Computed values

Calculations on an O atom (bonded to 1 In, 1 Ga and 1 Zn; to 2 In, 1 Ga and 1 Zn without the defect; 1.71 Å from the defect) at interstitial H (charge -1; as a hydroxyl; nearest metals Zn at 2.4 Å, Zn at 2.5 Å, Zn at 2.6 Å, In at 2.6 Å and Ga at 2.8 Å) in amorphous-phase InGaZnO4 with HSE06 on r²SCAN geometries (remark: such values missed their lab check; a learned potential made the glass; it may ionize in a larger cell; metals trap two of the electrons, and in HSE06 such forms are almost never as stable as charge +1) yield a ¹⁷O quadrupolar coupling constant C_Q of 4.07 MHz.